| Crystal | Functional | Remark | Reaction enthalpy at 298 K [kJ/mol] |
|---|---|---|---|
| the gas-phase protolysis Zr(NH2)3Cl + NH3 → Zr(NH2)4 + HCl | CCSD(T)//ωB97X-D3(BJ) | the same calculation in ωB97M-V missed its lab check on transition metals' reaction enthalpies | 110.7 |
| gas-phase conversion of WBr4I to WBr3I2 via protonolysis by HI with release of HBr | PBE0-D3(BJ)//ωB97X-D3(BJ) | the same calculation in ωB97M-V missed its lab check on transition metals' reaction enthalpies; strong spin-orbit coupling is left out | 1.5 |
| gas-phase ligand exchange between TaCl5 and In(CH3)3 to form Ta(CH3)Cl4 and In(CH3)2Cl | CCSD(T)//ωB97X-D3(BJ) | not checked against measurements | -32.4 |
| CpRh(C4H6) + CH3CH2OH gas-phase protolysis to Rh(CH2CHCHCH2)(CH3CH2O) + CpH | r2SCAN-D4//ωB97X-D3(BJ) | the same calculation in ωB97M-V missed its lab check on transition metals' reaction enthalpies | 156.5 |